Relaxed structures from a DFT study of Fe on Si's site at the C core of the basal 30° Shockley partial in SiC (P63mc)

They can include metastable forms and reference structures, such as a clean host or a free molecule. Learned potentials proposed many of the starting structures, and made any amorphous part.

The defect in the dipole's cell (C448FeSi447, charge -2, net moment 4 μB), relaxed in r2SCAN:
896
Lattice="19.1785 -20.1684 -0.681 18.2296 20.1684 0.7312 0 0 12.3107" pbc="T T T"
Si 20.816 -2.199 0.131
C 15.407 -0.336 0.081
C 17.268 -17.957 0.193
Si 20.834 -17.332 0.197
C 20.899 -5.354 0.242
Si 19.104 -4.728 0.229
C 19.056 -2.835 0.156
C 24.434 -2.799 0.184
Si 15.487 -2.22 0.195
Si 26.209 -2.137 0.195
C 15.551 -15.435 0.286
C 20.883 -15.44 0.25
Si 19.112 -14.809 0.261
C 19.139 -12.914 0.292
C 24.499 -12.924 0.314
Si 15.584 -12.288 0.326
Si 20.925 -12.289 0.292
C 15.593 -10.407 0.327
C 20.932 -10.398 0.303
Si 17.37 -9.773 0.303
Si 22.714 -9.762 0.323
C 17.365 -7.884 0.285
C 22.707 -7.86 0.317
Si 15.584 -7.263 0.301
Si 20.918 -7.243 0.284
C 15.569 -5.387 0.275
Si 13.786 -4.764 0.323
Si 24.474 -4.695 0.277
C 13.755 -2.897 0.299
C 13.805 -12.906 0.366
C 10.257 -10.393 0.431
C 26.287 -10.401 0.383
Si 12.037 -9.774 0.379
Si 28.071 -9.769 0.448
C 12.034 -7.897 0.361
Si 10.254 -7.284 0.424
Si 26.285 -7.211 0.391
C 10.249 -5.421 0.434
C 26.282 -5.298 0.358
Si 10.252 -2.326 0.376
C 28.067 -7.854 0.475
Si 8.481 -4.783 0.505
Si 29.896 -4.699 0.543
C 31.674 -5.349 0.596
C 8.481 -2.913 0.552
C 29.941 -2.801 0.603
Si 8.656 0.239 0.632
C 3.219 -2.844 0.672
Si 5.002 -2.217 0.658
Si 31.754 -2.192 0.69
C 5.058 -0.324 0.765
C 31.88 -0.297 0.837
Si 3.32 0.314 0.786
Si 35.421 0.321 0.839
Si 30.142 0.344 0.91
C 3.419 2.206 0.875
Si 7.052 2.786 0.937
C 8.84 2.117 0.989
C 30.202 2.242 1.026
Si 33.739 2.845 0.962
C 7.086 4.689 0.994
Si 5.304 5.338 0.964
Si 7.113 7.859 1.038
Si 28.479 2.972 1.142
Si 10.697 5.288 1.111
Si 32.017 5.374 1.07
C 10.689 7.212 1.119
C 12.494 4.678 1.243
C 28.49 4.826 1.164
Si 26.709 5.421 1.24
C 26.708 7.296 1.233
Si 12.472 7.848 1.198
Si 28.487 7.905 1.174
C 12.464 9.755 1.212
Si 24.927 10.401 1.231
C 24.929 12.279 1.229
Si 12.473 12.922 1.246
C 24.999 2.253 1.314
Si 12.512 2.767 1.32
C 23.182 4.753 1.32
Si 16.07 5.341 1.315
Si 21.401 5.372 1.339
C 16.052 7.244 1.277
C 21.384 7.264 1.307
Si 17.825 7.872 1.3
Si 23.152 7.897 1.284
C 17.818 9.765 1.29
C 23.149 9.776 1.267
Si 14.248 10.387 1.258
Si 19.596 10.398 1.292
C 14.253 12.291 1.281
C 19.604 12.292 1.302
Si 17.829 12.914 1.309
Si 23.161 12.911 1.274
C 17.853 14.805 1.341
C 23.175 14.792 1.307
Si 16.083 15.438 1.34
Si 21.414 15.433 1.342
Si 25.073 0.353 1.435
C 14.337 2.182 1.408
C 19.708 2.216 1.423
Si 17.911 2.832 1.417
Si 23.222 2.865 1.369
C 17.865 4.725 1.351
C 16.132 17.334 1.402
Si 17.924 17.964 1.42
C 23.346 -0.297 1.524
Si 19.807 0.32 1.531
C 18.001 19.86 1.499
C 18.068 -0.323 1.57
Si 14.444 0.284 1.583
C 19.927 -17.958 1.722
Si 18.166 -17.329 1.74
C 16.402 -2.852 1.733
C 21.733 -2.823 1.693
Si 18.15 -2.21 1.684
Si 23.501 -2.181 1.687
C 12.663 -0.361 1.698
C 18.213 -15.439 1.794
Si 16.445 -14.805 1.825
Si 21.792 -14.815 1.798
C 21.817 -12.915 1.829
Si 18.251 -12.29 1.836
C 18.26 -10.403 1.841
Si 20.039 -9.767 1.839
C 14.697 -7.887 1.85
C 20.032 -7.873 1.825
Si 18.248 -7.252 1.817
C 18.229 -5.368 1.781
C 23.584 -5.334 1.818
Si 16.442 -4.739 1.794
Si 21.782 -4.717 1.774
C 27.208 -2.72 1.815
Si 12.833 -2.238 1.814
C 16.47 -12.914 1.856
Si 12.923 -12.275 1.916
Si 23.607 -12.294 1.85
C 12.928 -10.401 1.909
C 23.609 -10.395 1.868
Si 14.703 -9.772 1.869
Si 25.394 -9.76 1.912
C 25.388 -7.846 1.919
Si 12.913 -7.269 1.889
Si 23.598 -7.229 1.86
C 12.896 -5.394 1.877
Si 27.192 -4.654 1.903
Si 9.365 -9.774 1.979
C 9.362 -7.902 1.97
Si 7.591 -7.274 2.029
Si 28.966 -7.224 2.032
Si 11.118 -4.763 1.957
C 11.074 -2.853 1.978
C 7.598 -5.403 2.056
C 28.976 -5.316 2.05
Si 5.842 -4.747 2.113
Si 7.666 -2.257 2.131
Si 29.052 -2.159 2.144
Si 32.583 -4.723 2.159
C 5.873 -2.856 2.174
C 32.633 -2.825 2.228
Si 2.35 -2.207 2.221
C 7.803 -0.366 2.226
Si 34.433 -2.201 2.268
C 2.413 -0.312 2.302
Si 0.666 0.319 2.321
Si 6.02 0.288 2.292
Si 27.636 0.55 2.347
C 34.52 -0.306 2.367
Si 32.763 0.329 2.403
C 6.119 2.178 2.446
Si 4.344 2.82 2.431
C 29.275 -0.293 2.455
C 32.844 2.219 2.496
C 4.391 4.716 2.487
Si 9.781 2.72 2.61
Si 31.092 2.861 2.567
C 9.789 4.647 2.619
C 31.124 4.749 2.615
Si 8.002 5.307 2.556
C 8.006 7.224 2.583
Si 9.794 7.847 2.648
C 27.62 2.369 2.705
Si 29.369 5.419 2.695
C 29.376 7.294 2.705
C 9.786 9.758 2.676
Si 11.569 10.392 2.741
Si 25.851 2.918 2.824
C 25.827 4.791 2.798
Si 13.39 5.321 2.783
Si 24.052 5.397 2.844
C 13.374 7.23 2.751
C 18.721 7.255 2.845
C 24.043 7.281 2.821
Si 15.152 7.861 2.803
Si 20.492 7.883 2.844
Si 25.816 7.904 2.778
C 15.144 9.759 2.803
C 20.486 9.77 2.829
C 25.815 9.776 2.762
Si 16.925 10.392 2.827
Si 22.262 10.403 2.811
C 11.569 12.302 2.77
C 16.932 12.291 2.842
C 22.268 12.291 2.815
Si 15.153 12.914 2.83
Si 20.497 12.916 2.842
C 11.605 2.132 2.876
C 22.358 2.23 2.927
Si 15.231 2.815 2.934
Si 20.575 2.847 2.947
C 15.19 4.711 2.856
C 20.527 4.736 2.889
Si 18.741 5.358 2.883
C 15.179 14.808 2.862
C 20.518 14.802 2.874
Si 18.752 15.436 2.89
C 18.795 17.33 2.949
C 26.056 -0.246 2.989
Si 22.448 0.335 3.043
C 17.039 2.204 2.966
C 15.412 -0.338 3.12
C 20.708 -0.311 3.088
Si 17.15 0.306 3.08
C 19.057 -2.836 3.237
Si 20.816 -2.198 3.211
C 17.268 -17.957 3.27
Si 20.836 -17.333 3.272
C 20.885 -15.441 3.327
Si 19.113 -14.809 3.338
C 15.567 -5.381 3.349
C 20.899 -5.354 3.321
Si 19.105 -4.728 3.308
C 13.749 -2.875 3.341
C 24.45 -2.786 3.26
Si 15.493 -2.223 3.257
Si 26.236 -2.117 3.279
Si 11.798 0.245 3.282
C 15.551 -15.435 3.363
C 13.806 -12.906 3.443
C 19.14 -12.914 3.369
C 24.498 -12.921 3.391
Si 15.585 -12.288 3.403
Si 20.925 -12.29 3.369
C 15.593 -10.407 3.402
C 20.932 -10.398 3.38
Si 17.369 -9.772 3.38
Si 22.714 -9.763 3.401
C 12.033 -7.899 3.439
C 17.364 -7.882 3.362
C 22.706 -7.862 3.395
Si 15.583 -7.261 3.378
Si 20.918 -7.244 3.362
C 26.284 -5.298 3.433
Si 13.784 -4.758 3.39
Si 24.48 -4.689 3.354
C 10.256 -10.392 3.509
C 26.287 -10.401 3.46
Si 12.036 -9.775 3.456
Si 28.071 -9.768 3.525
Si 10.254 -7.285 3.494
Si 26.286 -7.21 3.467
C 10.249 -5.421 3.505
C 28.067 -7.853 3.552
Si 8.48 -4.788 3.595
Si 29.895 -4.7 3.625
Si 10.237 -2.317 3.614
C 31.673 -5.35 3.674
C 8.476 -2.918 3.659
C 3.22 -2.843 3.744
C 29.937 -2.802 3.693
Si 5.003 -2.218 3.73
Si 31.749 -2.187 3.775
C 5.077 -0.325 3.807
Si 3.329 0.313 3.843
C 31.86 -0.293 3.934
Si 8.595 0.26 3.858
Si 35.423 0.321 3.918
C 3.423 2.204 3.95
Si 30.102 0.352 4.006
Si 7.038 2.801 4.022
Si 33.739 2.846 4.039
Si 5.301 5.342 4.042
C 8.81 2.14 4.081
C 30.204 2.24 4.11
C 7.08 4.698 4.073
Si 32.018 5.374 4.148
Si 7.112 7.86 4.116
C 10.22 -0.507 4.161
Si 28.474 2.928 4.229
C 28.485 4.802 4.245
Si 10.699 5.294 4.189
C 10.69 7.216 4.195
C 12.502 4.691 4.314
Si 26.711 5.415 4.319
C 26.709 7.293 4.311
Si 12.473 7.852 4.274
Si 28.486 7.907 4.253
C 12.464 9.757 4.288
C 23.15 9.776 4.345
Si 14.248 10.388 4.336
Si 24.927 10.401 4.308
C 24.93 12.281 4.306
Si 12.473 12.922 4.324
C 24.999 2.262 4.389
Si 12.532 2.79 4.407
Si 23.223 2.866 4.445
C 17.864 4.725 4.429
C 23.182 4.754 4.398
Si 16.071 5.344 4.395
Si 21.401 5.372 4.416
C 16.052 7.246 4.354
C 21.383 7.265 4.385
Si 17.825 7.873 4.377
Si 23.152 7.897 4.361
C 17.818 9.765 4.368
Si 19.596 10.398 4.37
C 14.254 12.292 4.358
C 19.604 12.292 4.38
Si 17.829 12.915 4.387
Si 23.161 12.911 4.35
C 17.854 14.805 4.42
C 23.175 14.793 4.381
Si 16.083 15.438 4.417
Si 21.413 15.433 4.417
Si 25.113 0.37 4.497
C 14.359 2.191 4.48
C 19.707 2.216 4.501
Si 17.911 2.832 4.497
C 16.133 17.334 4.479
Si 17.924 17.964 4.498
C 18.056 -0.321 4.645
C 23.366 -0.288 4.585
Si 19.8 0.319 4.607
C 18.001 19.859 4.579
C 12.85 -0.365 4.723
Si 14.539 0.292 4.65
C 19.931 -17.96 4.799
Si 18.168 -17.33 4.818
C 16.392 -2.846 4.809
C 21.738 -2.82 4.768
Si 18.145 -2.208 4.761
Si 23.506 -2.173 4.76
C 18.214 -15.44 4.872
Si 16.446 -14.806 4.903
Si 21.789 -14.811 4.876
C 16.47 -12.914 4.934
C 21.815 -12.913 4.906
Si 18.251 -12.29 4.913
Si 23.606 -12.293 4.928
C 18.26 -10.403 4.918
C 23.609 -10.394 4.946
Si 14.707 -9.776 4.947
Si 20.038 -9.767 4.916
C 14.707 -7.897 4.927
C 20.031 -7.872 4.902
Si 18.246 -7.252 4.895
Si 23.598 -7.229 4.936
C 18.226 -5.366 4.858
C 23.585 -5.334 4.893
Si 16.437 -4.736 4.872
Si 21.784 -4.715 4.851
C 27.199 -2.73 4.897
Si 12.882 -2.254 4.89
Si 12.924 -12.274 4.993
C 12.929 -10.4 4.987
Si 25.394 -9.758 4.989
C 9.365 -7.892 5.049
C 25.389 -7.844 4.996
Si 12.93 -7.284 4.965
C 12.929 -5.424 4.95
Si 11.157 -4.831 5.031
Si 27.189 -4.657 4.981
C 11.172 -3.006 5.039
Si 9.366 -9.769 5.058
Si 7.59 -7.274 5.108
Si 28.966 -7.225 5.11
C 7.592 -5.405 5.136
C 28.974 -5.32 5.129
Si 5.834 -4.752 5.192
Si 32.584 -4.724 5.236
Si 7.612 -2.245 5.215
Si 29.023 -2.148 5.223
C 5.846 -2.868 5.253
C 32.637 -2.828 5.304
Si 2.358 -2.207 5.3
Si 34.435 -2.201 5.344
C 7.62 -0.355 5.319
C 2.436 -0.312 5.378
C 34.526 -0.306 5.443
Si 0.676 0.318 5.398
Si 5.937 0.304 5.382
C 29.162 -0.262 5.516
Si 32.774 0.33 5.472
C 6.096 2.192 5.524
Si 4.334 2.831 5.51
C 32.847 2.22 5.574
Si 31.096 2.863 5.641
C 4.384 4.723 5.565
Si 8.004 5.309 5.635
Si 9.805 2.735 5.682
C 9.794 4.658 5.695
C 31.126 4.75 5.692
C 8.006 7.227 5.661
Si 9.793 7.85 5.726
C 27.591 2.373 5.778
Si 29.371 5.421 5.764
C 13.375 7.24 5.826
C 29.377 7.295 5.78
C 9.786 9.76 5.753
C 25.816 9.778 5.839
Si 11.57 10.392 5.819
C 11.57 12.302 5.848
C 10.256 -0.504 5.901
C 11.639 2.158 5.927
Si 25.836 2.929 5.899
C 15.189 4.717 5.935
C 25.821 4.797 5.877
Si 13.39 5.333 5.864
Si 24.049 5.4 5.921
C 18.721 7.255 5.923
C 24.041 7.284 5.898
Si 15.152 7.864 5.881
Si 20.491 7.883 5.922
Si 25.817 7.905 5.855
C 15.145 9.761 5.881
C 20.486 9.77 5.907
Si 16.925 10.393 5.905
Si 22.263 10.404 5.889
C 16.933 12.292 5.92
C 22.269 12.292 5.893
Si 15.154 12.914 5.907
Si 20.498 12.916 5.92
C 15.18 14.807 5.94
C 25.949 -0.284 6.046
C 17.038 2.208 6.047
C 22.361 2.23 6.005
Si 15.227 2.821 6.022
Si 20.575 2.846 6.026
C 20.528 4.736 5.967
Si 18.741 5.358 5.962
C 20.519 14.803 5.952
Si 18.753 15.437 5.968
C 18.799 17.332 6.027
Si 22.457 0.335 6.112
Si 27.59 0.554 6.142
C 15.425 -0.328 6.219
C 20.711 -0.311 6.163
Si 11.899 0.258 6.205
Si 17.152 0.31 6.172
C 17.268 -17.957 6.348
C 19.056 -2.834 6.313
C 24.434 -2.799 6.339
Si 15.491 -2.214 6.346
Si 20.816 -2.198 6.287
Si 20.836 -17.333 6.352
C 15.551 -15.436 6.442
C 20.885 -15.441 6.405
Si 19.113 -14.809 6.416
C 19.14 -12.914 6.447
Si 20.925 -12.289 6.447
C 17.364 -7.882 6.441
Si 20.918 -7.243 6.439
C 15.567 -5.381 6.429
C 20.899 -5.353 6.397
Si 19.104 -4.727 6.385
Si 24.473 -4.695 6.433
C 13.753 -2.875 6.432
Si 26.208 -2.136 6.351
C 13.805 -12.906 6.521
C 24.498 -12.923 6.468
Si 15.584 -12.288 6.482
C 15.593 -10.406 6.482
C 20.932 -10.398 6.458
C 26.286 -10.397 6.536
Si 12.037 -9.772 6.535
Si 17.369 -9.772 6.459
Si 22.714 -9.761 6.478
C 12.034 -7.895 6.517
C 22.707 -7.86 6.472
Si 15.583 -7.259 6.456
Si 26.285 -7.211 6.546
C 26.282 -5.298 6.513
Si 13.785 -4.75 6.471
Si 10.265 -2.299 6.518
C 10.257 -10.393 6.586
Si 28.071 -9.767 6.604
C 28.067 -7.853 6.63
Si 10.255 -7.278 6.581
C 10.254 -5.411 6.59
Si 8.486 -4.777 6.662
Si 29.896 -4.699 6.698
C 8.493 -2.902 6.704
C 31.674 -5.349 6.751
C 3.222 -2.843 6.827
C 29.941 -2.801 6.759
Si 5.006 -2.218 6.816
Si 31.754 -2.192 6.846
Si 8.694 0.254 6.773
C 5.077 -0.325 6.918
Si 3.331 0.313 6.94
C 31.88 -0.297 6.993
Si 35.421 0.321 6.995
C 3.423 2.204 7.03
Si 30.142 0.344 7.066
C 8.835 2.129 7.135
Si 7.054 2.789 7.09
Si 33.739 2.845 7.117
C 7.083 4.693 7.149
Si 5.303 5.339 7.119
C 30.202 2.242 7.181
Si 32.017 5.374 7.226
Si 7.11 7.864 7.194
Si 28.479 2.972 7.298
C 28.49 4.826 7.319
Si 10.694 5.302 7.273
C 10.687 7.223 7.273
Si 28.487 7.905 7.33
C 12.499 4.713 7.384
Si 26.709 5.421 7.396
C 16.051 7.247 7.433
C 26.708 7.296 7.388
Si 12.472 7.851 7.354
Si 23.152 7.897 7.44
C 12.465 9.757 7.367
C 17.818 9.765 7.446
C 23.149 9.776 7.423
Si 14.248 10.388 7.414
Si 19.596 10.398 7.448
Si 24.927 10.401 7.386
C 14.254 12.292 7.436
C 24.929 12.279 7.384
Si 12.473 12.922 7.402
Si 23.161 12.911 7.43
C 24.999 2.253 7.47
Si 12.501 2.807 7.49
Si 23.221 2.865 7.525
C 17.864 4.726 7.507
C 23.182 4.753 7.476
Si 16.069 5.344 7.476
Si 21.401 5.371 7.495
C 21.383 7.264 7.463
Si 17.824 7.873 7.456
C 19.604 12.293 7.457
Si 17.829 12.915 7.465
C 17.853 14.805 7.497
C 23.176 14.793 7.463
Si 16.083 15.438 7.495
Si 21.415 15.433 7.498
Si 25.073 0.353 7.591
C 14.338 2.2 7.559
C 19.707 2.216 7.579
Si 17.911 2.833 7.576
C 16.132 17.334 7.557
Si 17.924 17.964 7.576
C 12.75 -0.359 7.735
C 18.062 -0.321 7.726
C 23.344 -0.297 7.68
Si 14.453 0.295 7.727
Si 19.803 0.32 7.687
C 18.001 19.859 7.654
C 21.732 -2.822 7.849
Si 18.146 -2.208 7.839
Si 23.5 -2.181 7.843
C 19.929 -17.959 7.877
Si 18.167 -17.329 7.895
C 18.213 -15.44 7.949
C 18.228 -5.366 7.936
Si 16.439 -4.736 7.949
Si 21.782 -4.717 7.93
C 16.397 -2.848 7.887
Si 16.446 -14.805 7.98
Si 21.793 -14.815 7.953
C 16.47 -12.914 8.011
C 21.816 -12.915 7.984
Si 18.251 -12.29 7.991
Si 23.606 -12.293 8.006
C 18.26 -10.403 7.996
C 23.609 -10.394 8.023
Si 14.702 -9.77 8.024
Si 20.039 -9.767 7.994
C 14.695 -7.883 8.004
C 20.032 -7.872 7.98
Si 12.913 -7.26 8.043
Si 18.247 -7.251 7.972
Si 23.598 -7.229 8.016
C 12.897 -5.382 8.026
C 23.583 -5.333 7.974
C 27.208 -2.72 7.971
Si 12.832 -2.185 7.968
Si 12.923 -12.274 8.071
C 12.928 -10.4 8.064
Si 9.365 -9.772 8.134
Si 25.394 -9.758 8.068
C 9.363 -7.9 8.123
C 25.388 -7.845 8.074
Si 11.12 -4.734 8.113
Si 27.192 -4.654 8.058
C 11.074 -2.816 8.131
Si 7.592 -7.272 8.183
Si 28.966 -7.224 8.188
C 7.601 -5.402 8.208
C 28.976 -5.316 8.206
Si 5.846 -4.744 8.268
Si 32.583 -4.723 8.315
C 5.881 -2.853 8.329
Si 7.682 -2.253 8.292
Si 29.052 -2.159 8.299
C 32.633 -2.825 8.383
Si 2.352 -2.207 8.377
Si 34.433 -2.201 8.423
C 7.841 -0.363 8.378
Si 6.044 0.289 8.449
C 2.418 -0.312 8.454
C 34.52 -0.306 8.523
Si 0.669 0.319 8.475
Si 27.635 0.55 8.503
C 29.274 -0.293 8.61
Si 32.763 0.329 8.558
C 6.123 2.179 8.6
Si 4.348 2.82 8.586
C 4.391 4.716 8.643
C 32.844 2.219 8.652
Si 31.092 2.861 8.722
Si 7.995 5.322 8.712
C 7.998 7.237 8.738
Si 9.785 2.746 8.757
C 9.764 4.679 8.77
C 31.124 4.749 8.771
Si 9.791 7.849 8.805
C 9.786 9.76 8.832
C 27.62 2.369 8.86
Si 13.384 5.321 8.946
Si 29.369 5.419 8.85
C 13.374 7.234 8.909
C 29.376 7.294 8.861
Si 25.817 7.905 8.934
C 25.815 9.776 8.917
Si 11.569 10.391 8.898
C 11.57 12.302 8.926
C 11.56 2.27 8.972
Si 25.851 2.918 8.979
C 15.187 4.712 9.014
C 20.526 4.736 9.045
C 25.827 4.791 8.953
Si 18.74 5.357 9.04
Si 24.052 5.397 8.999
C 18.72 7.255 9.001
C 24.043 7.282 8.976
Si 15.15 7.861 8.961
Si 20.491 7.883 8.999
C 15.144 9.76 8.959
C 20.486 9.77 8.985
Si 16.924 10.392 8.983
Si 22.262 10.403 8.967
C 16.932 12.291 8.998
C 22.268 12.291 8.971
Si 15.153 12.914 8.985
Si 20.497 12.916 8.997
C 15.179 14.808 9.018
C 20.518 14.802 9.03
Si 18.752 15.436 9.046
C 26.056 -0.247 9.144
C 17.035 2.205 9.123
C 22.357 2.23 9.083
Si 15.221 2.811 9.094
Si 20.573 2.846 9.104
C 18.796 17.33 9.104
C 20.702 -0.311 9.245
Si 17.136 0.306 9.241
Si 22.444 0.335 9.199
C 15.401 -0.337 9.279
C 17.268 -17.957 9.425
Si 20.837 -17.333 9.428
C 19.053 -2.835 9.393
C 24.45 -2.786 9.415
Si 15.481 -2.218 9.413
Si 20.812 -2.198 9.367
Si 26.236 -2.117 9.435
Fe 11.71 0.261 9.399
C 15.551 -15.435 9.519
C 20.885 -15.441 9.482
Si 19.113 -14.809 9.493
C 19.139 -12.914 9.524
C 24.495 -12.919 9.547
Si 20.925 -12.289 9.524
C 20.932 -10.398 9.535
Si 17.369 -9.771 9.535
C 17.363 -7.881 9.517
Si 15.582 -7.258 9.533
Si 20.918 -7.243 9.517
C 15.565 -5.38 9.503
C 20.898 -5.354 9.476
Si 13.782 -4.748 9.542
Si 19.103 -4.727 9.463
Si 24.479 -4.689 9.51
C 13.744 -2.872 9.492
C 13.806 -12.905 9.599
Si 15.585 -12.288 9.558
C 15.593 -10.406 9.557
C 26.286 -10.398 9.617
Si 12.037 -9.772 9.61
Si 22.714 -9.762 9.556
C 12.034 -7.896 9.593
C 22.706 -7.861 9.55
Si 10.255 -7.28 9.646
Si 26.286 -7.211 9.623
C 26.284 -5.298 9.589
C 10.257 -10.391 9.664
Si 28.071 -9.768 9.681
C 28.067 -7.853 9.708
C 10.252 -5.417 9.656
Si 8.483 -4.781 9.748
C 31.673 -5.35 9.83
Si 29.895 -4.7 9.781
C 8.48 -2.922 9.813
C 29.937 -2.803 9.849
Si 10.243 -2.258 9.8
C 3.222 -2.842 9.899
Si 5.008 -2.217 9.885
Si 31.749 -2.187 9.93
C 5.08 -0.323 9.958
Si 3.332 0.313 9.995
Si 8.613 0.267 10.04
C 31.86 -0.293 10.089
Si 35.424 0.321 10.072
C 3.424 2.205 10.105
Si 30.102 0.352 10.161
C 8.805 2.155 10.234
Si 7.04 2.806 10.178
Si 33.739 2.846 10.194
C 7.074 4.704 10.229
Si 5.299 5.345 10.199
C 30.204 2.24 10.265
Si 10.7 5.287 10.34
Si 32.018 5.374 10.303
Si 7.109 7.863 10.272
Si 28.474 2.928 10.384
C 28.485 4.802 10.4
C 10.688 7.215 10.351
Si 12.471 7.847 10.433
Si 28.486 7.908 10.408
C 12.464 9.755 10.445
C 10.144 -0.542 10.499
C 24.999 2.262 10.544
Si 12.499 2.735 10.509
C 12.501 4.681 10.475
Si 26.711 5.415 10.474
C 16.05 7.244 10.511
C 21.384 7.265 10.54
C 26.709 7.294 10.466
Si 17.824 7.872 10.533
Si 23.152 7.897 10.517
C 17.818 9.765 10.524
C 23.15 9.776 10.5
Si 14.248 10.387 10.491
Si 19.596 10.398 10.525
Si 24.927 10.402 10.463
C 14.253 12.292 10.514
C 19.604 12.292 10.535
C 24.93 12.281 10.46
Si 12.473 12.922 10.48
Si 17.829 12.914 10.542
Si 23.162 12.913 10.505
C 23.177 14.794 10.535
C 14.344 2.176 10.632
Si 23.222 2.866 10.6
C 17.862 4.724 10.585
C 23.182 4.754 10.553
Si 16.067 5.34 10.551
Si 21.401 5.372 10.572
C 17.854 14.805 10.575
Si 16.083 15.438 10.573
Si 21.415 15.434 10.572
C 16.133 17.334 10.634
C 23.365 -0.288 10.74
Si 25.112 0.37 10.652
C 19.704 2.215 10.658
Si 17.906 2.83 10.653
Si 17.925 17.964 10.653
C 18.002 19.859 10.732
C 18.045 -0.322 10.805
Si 14.483 0.272 10.804
Si 19.793 0.318 10.765
C 21.737 -2.82 10.923
Si 18.138 -2.209 10.918
Si 23.505 -2.173 10.915
C 19.931 -17.959 10.954
Si 18.167 -17.33 10.973
C 18.214 -15.44 11.027
Si 21.788 -14.81 11.032
C 18.224 -5.366 11.014
C 23.584 -5.334 11.048
Si 16.434 -4.736 11.027
Si 21.784 -4.715 11.006
C 16.386 -2.847 10.966
C 12.859 -0.451 10.98
Si 16.446 -14.806 11.058
C 16.469 -12.914 11.089
C 21.814 -12.912 11.062
Si 12.924 -12.274 11.148
Si 18.251 -12.29 11.068
Si 23.605 -12.293 11.084
C 12.929 -10.4 11.142
C 18.259 -10.403 11.073
C 23.609 -10.394 11.102
Si 14.707 -9.777 11.102
Si 20.038 -9.767 11.071
Si 25.394 -9.758 11.146
C 14.707 -7.898 11.082
C 20.031 -7.872 11.058
Si 12.93 -7.283 11.12
Si 18.246 -7.252 11.05
Si 23.598 -7.229 11.092
C 12.93 -5.424 11.106
Si 27.189 -4.657 11.136
C 27.199 -2.73 11.052
Si 12.88 -2.268 11.063
Si 9.366 -9.768 11.212
C 9.366 -7.893 11.201
C 25.388 -7.845 11.152
Si 11.154 -4.831 11.185
C 11.168 -3.017 11.209
Si 7.591 -7.274 11.262
Si 28.966 -7.226 11.266
C 7.592 -5.407 11.288
C 28.974 -5.32 11.284
Si 5.836 -4.749 11.346
Si 32.584 -4.724 11.392
C 5.847 -2.866 11.409
Si 7.616 -2.236 11.363
Si 29.023 -2.148 11.378
C 32.638 -2.828 11.459
Si 2.358 -2.207 11.454
Si 34.435 -2.201 11.499
C 2.434 -0.312 11.531
C 7.59 -0.345 11.49
Si 5.92 0.31 11.542
C 34.527 -0.306 11.597
Si 0.676 0.318 11.552
Si 32.774 0.331 11.627
C 29.163 -0.262 11.671
C 6.092 2.198 11.681
C 32.848 2.22 11.729
Si 4.333 2.835 11.666
C 4.383 4.725 11.722
Si 9.801 2.726 11.828
Si 31.096 2.863 11.796
C 31.126 4.751 11.847
Si 8.005 5.307 11.787
C 8.006 7.226 11.815
C 27.591 2.373 11.933
C 9.793 4.652 11.852
Si 29.371 5.421 11.919
C 29.377 7.295 11.935
Si 9.794 7.846 11.88
C 9.786 9.758 11.91
C 25.821 4.797 12.032
Si 13.384 5.312 12.015
C 13.373 7.228 11.988
Si 15.149 7.859 12.038
Si 25.817 7.905 12.01
C 15.143 9.758 12.036
C 25.816 9.778 11.994
Si 11.569 10.391 11.975
Si 22.263 10.404 12.044
C 11.569 12.302 12.003
C 22.27 12.292 12.048
C 11.627 2.136 12.083
Si 25.836 2.929 12.054
C 15.186 4.707 12.092
C 20.528 4.735 12.122
Si 18.741 5.357 12.116
Si 24.049 5.401 12.076
C 18.721 7.254 12.078
C 24.042 7.284 12.053
Si 20.492 7.883 12.077
C 20.486 9.77 12.063
Si 16.924 10.392 12.06
C 16.932 12.291 12.075
Si 15.154 12.913 12.063
Si 20.498 12.916 12.075
C 15.18 14.807 12.095
C 20.519 14.803 12.107
Si 18.753 15.437 12.123
C 10.21 -0.534 12.155
C 25.95 -0.284 12.201
C 17.033 2.203 12.204
C 22.361 2.23 12.16
Si 15.218 2.806 12.163
Si 20.575 2.845 12.18
C 18.798 17.332 12.182
C 20.711 -0.312 12.317
Si 11.86 0.232 12.333
Si 17.139 0.306 12.335
Si 22.456 0.335 12.266
Si 27.59 0.554 12.297
